Calculated properties

Formula; Symmetry; System; Functional; Remark; Result
amorphous In-Ga mixed oxide with a molar In-to-Ga ratio of 1:1; -; "In atom (bonded to 6 O; 2.49 Å from the defect) at interstitial H (charge -1; as a hydroxyl; nearest metals In at 2.5 Å, In at 2.5 Å, In at 2.6 Å, In at 2.8 Å and Ga at 3.0 Å)"; HSE06 on r2SCAN geometries; "such values missed their lab check, which had only other elements; a learned potential made the glass; metals trap two of the electrons, and in HSE06 such forms are almost never as stable as charge +1; includes a lasting rearrangement of the glass"; ¹¹⁵In nuclear quadrupole coupling constant (C_Q) -239 MHz
ordered Hf0.5Zr0.5O2; #7; Ti_Hf-C_O, polar orthorhombic phase, Hf and Zr in alternate (001) planes, charge +1, spin 1/2, on the O site with 2 Hf and 1 Zr at a mean 2.11 Å, about C1 symmetry, nucleus: Ti with 6 O at 1.96 to 2.33 Å and 1 C at 2.02 Å, part of the defect, 2.02 Å from the atom with the most spin; DD-PBE0 on HSE06 geometries; "transition-metal guests' couplings missed their lab check; this charge is never the stable one; the orbital term is left out, and may be large"; dipolar hyperfine constant T for ⁴⁷Ti (A∥ = a_iso + 2T) 0.39 MHz
zircon (O4SiZr); -; P_Si-F_O, charge +1, spin 1/2, about Cs symmetry, nucleus: F with 2 Zr at 2.09 to 2.23 Å and 1 O at 2.40 Å, part of the defect, 2.65 Å from the atom with the most spin; r2SCAN on HSE06 geometries; "this charge is never the stable one; in a test radical the isotropic part was over 25% off the all-electron value"; "isotropic part of the fluorine-19 hyperfine coupling -0.04 MHz; ¹⁹F dipolar hyperfine coupling T (A∥ = A_iso + 2T) 2.31 MHz"
GaN(10-10) with 1 ML NH2 atop surface Ga and 1 ML H atop surface N (one per site); -; "band of the scissor of NH2 bonded to Ga and Hf (mixed with the scissor of NH2 bonded to Ga; one mode per cell) at the reacting site after the step N-H* + HfCl4 → N-HfCl3* + HCl, 1.0 nm² supercell"; r2SCAN+rVV10; "not checked against measurements; the product may have lower forms"; IR intensity per cell from the dynamic dipole normal to the surface 3.0 km/mol
SiO2(101) (α-cristobalite, 4.9 single silanols/nm²); -; band of the O-H stretch of OH bonded to Si (one mode per cell) at the reacting site after the step O-HfI3* + H2O → O-HfI2(OH)* + HI (earlier: HfI4 binds at O-H and loses I as HI), 1.6 nm² supercell; r2SCAN+rVV10; "not checked against measurements; the product may have lower forms"; IR intensity per cell from the dynamic dipole normal to the surface 5.2 km/mol
Si3H8* + I* → SiH3SiH2SiH2* + HI* step on Si-terminated MoSi2(112) (tetragonal phase) at 5.6 nm⁻² I precoverage; -; 1.24 nm² surface supercell; optB88-vdW//rev-vdW-DF2; "the same calculation in rev-vdW-DF2 missed its lab check on clean surfaces' barriers; the surface itself rearranges; the layer rearranges into a higher form than its reference, and a lower one may exist; the barrier may be far too high, as the path may not begin at the reactant's lowest pose; the search may have missed a lower arrangement of the layer"; "Ea relative to separately adsorbed reactants 1.48 eV; reverse barrier height, Eb,rev, from products at infinite separation on the surface 0.92 eV"
Ge(OGeH3)2(OH)–OGeH3 + H2O (aqueous Ge–O cleavage, GeO2 cluster model); -; in pure water, 3 extra waters treated explicitly, associative pathway other than the most favorable one found; LC-ωPBE-D3(BJ)/SMD//B3LYP-D4; this method missed its lab check; Gibbs free energy barrier at 25 °C (largest rise from the reactants or any preceding minimum) 68.7 kJ/mol
clean GaAs(111)A-2×2; -; "reaction Zn(CH3)2(g) → ZnCH3* + CH3* (dissociative adsorption; ZnCH3 goes to the As atom and CH3 to the Ga atom) at two bonded surface atoms (bare Ga and bare As), 1.66 nm² cell"; ωB97M-V//r2SCAN+rVV10; not checked against measurements; "adsorption energy before reaction (negative if bound) -0.52 eV; reaction energy with the separated reactants as the zero of energy, to the product -1.59 eV"
near-interfacial interstitial C in a stack of nitrided SiO2 on the polar faces of 4H-SiC; -; 5.9 Å into the 4H-SiC from interface 1, the Si face, (0001), of 4H-SiC against nitrided SiO2, bonded to 1 C + 2 Si at charge +2, bonded to 1 C + 3 Si at charge -2; DFT-HSE06; "one site in one model; this method missed its lab check"; "optical charge-transition level from charge +2 to +1, relative to the 4H-SiC VBM 1.50 eV; Franck-Condon relaxation energy in charge state +1 after the vertical transition from +2 0.57 eV; optical charge-transition level from charge +1 to +2, relative to the 4H-SiC VBM 0.37 eV; Franck-Condon relaxation energy in charge state +2 after the vertical transition from +1 0.56 eV; mass-weighted structural difference between the equilibrium geometries in charge states +2 and +1 1.4 amu^½ Å"
monoclinic (P21/c) Hf0.5Zr0.5O2 with Y on 9.38% of the cation sites and V on 9.38% of the cation sites; -; stress-free, one quasi-random Hf13Zr13Y3V3O64 cell; DFT-r2SCAN; -; "direction-averaged clamped-strain static permittivity 22.2; smallest eigenvalue of the static εr tensor at zero strain change 17.3; intermediate principal static dielectric constant at constant strain 23.5; largest principal static dielectric constant at fixed strain 25.8"
non-crystalline In–Ga–Zn oxide with [In]:[Ga]:[Zn] = 3:2:1; -; O atom (bonded to 1 In, 1 Ga and 1 Zn at 1.83 to 2.13 Å), melt-quench model no. 3, without defects; HSE06 on r2SCAN geometries; "such values missed their lab check; a learned potential made the glass"; ¹⁷O C_Q 5.26 MHz
AlN(0001), with three F for every four top Al atoms; -; F atom (bonded to 2 Al of the surface) of reacted CF2 (split into C (on Al and N) and 2 × F (on Al)), coverage 1.00 per nm²; r2SCAN ΔSCF on r2SCAN+rVV10 geometries; "its lab check passed, but had no case like this; the slab has an unscreened polarization field; the slab's own field lowers the top's lines by roughly 0.55 eV against the substrate's; other products may be lower"; BE(F 1s) relative to E_vac of the surface prior to adsorption (single-line experimental calibration) 693.98 eV
amorphous Si3N4 with 4.3 F and 4.3 NH per nm²; -; "O atom (in O2; bonded to O) of reacted O3 (split into O (on N) and O2 (on Si)), coverage 0.86 per nm²"; HSE06 ΔSCF on r2SCAN+rVV10 geometries; "its lab check passed, but had no case like this; one small patch, and a learned potential made the glass; the surface is metastable, as it has a lower form; other products may be lower; less sure, as electrons probably drifted into a level that the hole pulls down"; BE(O 1s) relative to E_vac of the surface prior to adsorption (single-line experimental calibration) 536.58 eV
amorphous Al2O3 with 7.2 F per nm²; -; "surface Al atom (bonded to F and 3 O; 1.6 Å below the adsorbate-free surface's top heavy atom) beside intact adsorbed H2O2, coverage 0.90 per nm²"; r2SCAN+rVV10; "one small patch, and a learned potential made the glass; the surface is metastable, as it has a lower form; a bond of the surface opens"; "bond distance R(Al–F) 1.65 angstrom; shortest Al–O bond length 1.76 angstrom; maximum bond distance r_max(Al–O) 1.86 angstrom"
aqueous [TiO(C2H4O2)2(H2O)3]²⁺; -; "octahedral, singlet, ligand bound by 2 carboxyl O, protonated at carboxyl O ×2; ligand, in any protonation state: acetate"; B3LYP-D4/C-PCM with 12 explicit outer waters; -; "mean Ti–O_carboxyl distance 2.054 angstrom; mean bond length ⟨Ti–O_oxo⟩ 1.641 angstrom; mean titanium–oxygen distance for inner-sphere water ligands 2.205 angstrom; number of hydrogen bonds donated to outer-sphere water molecules 7; total number of HBs accepted from the outer solvating waters 2"
BH2 adsorbed on the Rh(211) surface with 1.7 preadsorbed acetylacetonate ligands per nm²; -; 1.78 nm² cell, acac: acetylacetonate; rev-vdW-DF2; an adsorbed state may be short-lived; "total net Bader charge summed over the adsorbate atoms -0.05 e; adsorption-induced work function change 0.02 eV; top harmonic vibrational frequency of the adsorbed species 1793 cm-1"
rutile GeO2; P42/mnm; Al on Ge's site next to interstitial H, charge 0, C1 symmetry; RPBE at r2SCAN's lattice; -; "d(H–O) at the defect 0.993 angstrom; H···A distance (A = nearest acceptor faced by the defect H, here O) 1.906 angstrom; interatomic distance d_Al–O from the defect Al, averaged over 4 adjacent O atoms 1.863 angstrom"
clean GaAs (110); -; "reaction AsH3(g) → AsH2* + H* (dissociative adsorption; AsH2 goes to the Ga atom and H to the N atom) at two bonded surface atoms (bare Ga and bare N), surface cell area 1.35 nm²"; r2SCAN+rVV10; not checked against measurements; "adsorption energy before reaction (negative if bound) -0.68 eV; reaction energy with the separated reactants as the zero of energy, to the product -1.80 eV"
ordered Ga0.125Al0.875N; #8; K_Ga, atomically ordered alloy; DFT-HSE06; a further charge may be stable; "highest stable charge state 2 e; q_min (lowest stable charge state) -2 e"
MoO(HCl)(NH)_ads → MoO(NH)_ads + HCl_ads on Mo2N(001) (β phase, Mo/N surface termination); -; -; r2SCAN+rVV10//rev-vdW-DF2; "the same calculation in rev-vdW-DF2 missed its lab check; the program warned about an electronic state; no saddle was found on the path"; Ea along the proposed path (from the adsorbed reactant) 0.42 eV
interstitially incorporated Rh in amorphous AlN; -; mean over the most stable site of each cell; HSE06 on r2SCAN geometries; "not checked against measurements; a learned potential made the glass"; "(+/0) donor level above the valence band 1.59 eV; (0/-) acceptor level above the valence band 1.87 eV"
Pnma NiSi(010) ∥ TaN(0001) (WC-type, Ta-terminated) coincidence interface with C on an Si site; -; solute at its lowest-energy site, one per 1.42 nm², with TaN strained 3.5% and -3% to fit a 5:19 surface-cell match at 7.4° rotation; DFT-r2SCAN; an idealized interface, with no sites tried inside the TaN; "r_min(C–Si) measured from the solute 1.89 angstrom; r_min(C–Ta) measured from the solute 2.15 angstrom; net atomic charge of the C solute (Bader) -2.29 e; Voronoi volume VV of solute C 11.3 Å³"
manganese adatom on palladium (111); -; -; r2SCAN+rVV10; "this method missed its lab check on barriers; the slab's magnetism may be an artefact"; adatom migration barrier for hopping in the most favourable direction 0.117 eV
amorphous Ga-Zn mixed oxide with a molar Ga-to-Zn ratio of 1:1; -; "O atom (bonded to 2 Ga and 2 Zn; 2.86 Å from the defect) at an O vacancy holding two H (charge +2; as one H on metal and a hydroxyl; the missing O was bonded to 1 Ga and 2 Zn; nearest metals Ga at 1.7 Å, Zn at 2.1 Å, Zn at 2.1 Å, Zn at 2.9 Å and Zn at 3.8 Å)"; DFT-r2SCAN; "not checked against measurements; a learned potential made the glass; without the cell's charged background, about 0.2 eV higher per unit of positive charge; with the core hole its sign may differ"; "initial-state contribution to the O 1s binding energy shift from the average over O atoms in the defect-free film 0.91 eV; initial-state O 1s core-level binding energy shift relative to the same atom in the defect-free structure 0.39 eV"